MnTiGeO6 [P42nm] was studied in r2SCAN + SOC, where its magnetocrystalline anisotropy energy per unit volume equals -0.14 MJ/m³, its magnetic anisotropy energy (MAE) equals -0.076 meV per magnetic atom and its spin-only magnetisation equals 0.40 T.
La6Ag2Au intermetallic [#164] was studied in r2SCAN, where its plasma frequency equals 3.16 eV, its rms band velocity at the Fermi level equals 3.49 ×10⁵ m/s, its interconnect figure of merit ρλ equals 18.4 ×10⁻¹⁶ Ω m², its minimum plasma frequency equals 3.02 eV, its maximum plasma frequency equals 3.23 eV and its resistivity–mean free path product along the best axis equals 17.2 ×10⁻¹⁶ Ω m².